{"compound": "Mg4SnPbP4", "space_group": "I-42m", "method": "PW91", "remark": "doubtful: the cell and its end members may not have kept one structure", "Mg2PbP2–Mg2SnP2 mixing energy (P-4m2 endmembers as reference) [meV atom⁻¹]": 1.831}